First-principles data

Q: What does PBEsol give for Zr4CN (space group Cmmm)?
A: The min. optical phonon freq. at Γ (imag. as negative) is 60.48 1/cm.